DFT results

CoMnGaCrN4 (Amm2) by r²SCAN => ρ 6.11 g cm⁻³, E$_{hull}$ (compound itself excluded from the hull) 199 meV atom⁻¹, cohesive energy per atom 4.51 eV/atom, N(E$_{F}$) 0.14 per eV per atom
Ni2InAlO5 (Cm) by r2SCAN+U => ρ 5.99 g cm⁻³, E$_{hull}$ (compound itself excluded from the hull) 49 meV atom⁻¹